Calculated properties

surface-bound AlBr2Cl on aluminum-terminated Al3Ta(110); rev-vdW-DF2; shortest adsorbate-to-substrate Al–Ta bond distance 2.70 angstrom; nearest-neighbour distance from adsorbate Al to surface Al 2.87 angstrom; shortest adsorbate-to-substrate Br–Al bond distance 2.68 angstrom; shortest adsorbate-to-substrate Cl–Al bond distance 2.41 angstrom; longest intra-adsorbate Al-Br bond length 2.46 angstrom; length of the Al–Cl bond in the adsorbed state 2.33 angstrom